First-principles data

Within r²SCAN, the (110) surface of orthorhombic NbGaGe (Fdd2, No. 43) (remark: on (110), next to Ge and Nb) is found to have a dissociative chemisorption energy of H2 with fragments on neighbouring sites at the r²SCAN level of -0.60 eV.